DFT results

Cu2LaO4 (I4_1/a) | PBEsol+SOC | magnetic moment per atom: 0.1 μB/atom
CrO (P4_2/mmc), biaxially strained by -1.6% in the (001) plane | TASK | magnetic moment per atom: 0.0 μB/atom
FeSe2Tl2 (Ibam) | DFT-PBEsol (remark: not the ground state; doubtful: it relaxed to a cell whose proportions differ from the given one's by over 8%) | magnetic moment per atom: 0.7 μB/atom
Co2FeMn3Ni6 (Pmm2) | DFT-r2SCAN (remark: doubtful: it relaxed to a cell whose proportions differ from the given one's by over 8%) | magnetic moment per atom: 1.8 μB/atom